{"compound": "(11-21)-oriented ε-Ni3N surface", "method": "the study of adsorption in BEEF-vdW (on RPBE's structures)", "spread of the adsorption energy of H over BEEF-vdW's ensemble [eV]": 0.09}
{"compound": "(010)-oriented orthorhombic Sr3NiCu2 surface", "space_group": "Cmcm, No. 63", "method": "the study of adsorption in BEEF-vdW (on RPBE's structures)", "spread of the adsorption energy of H over BEEF-vdW's ensemble [eV]": 0.08, "spread of the adsorption energy of N2 over BEEF-vdW's ensemble [eV]": 0.20, "spread of the adsorption energy of H less that of N2 over BEEF-vdW's ensemble [eV]": 0.14}
{"compound": "(0001)-oriented 1T-PtTe2 surface", "system": "slab: large", "method": "the study of adsorption in BEEF-vdW (on RPBE's structures)", "spread of the adsorption energy of H over BEEF-vdW's ensemble [eV]": 0.08, "spread of the adsorption energy of OOH over BEEF-vdW's ensemble [eV]": 0.36, "spread of the adsorption energy of H less that of OOH over BEEF-vdW's ensemble [eV]": 0.29}
{"compound": "(001)-oriented tetragonal Mn4Al4Ge surface", "space_group": "P4/nmm, No. 129", "system": "slab: large", "method": "the study of adsorption in BEEF-vdW (on RPBE's structures)", "spread of the adsorption energy of H over BEEF-vdW's ensemble [eV]": 0.11, "spread of the adsorption energy of S over BEEF-vdW's ensemble [eV]": 0.15, "spread of the adsorption energy of H less that of S over BEEF-vdW's ensemble [eV]": 0.15}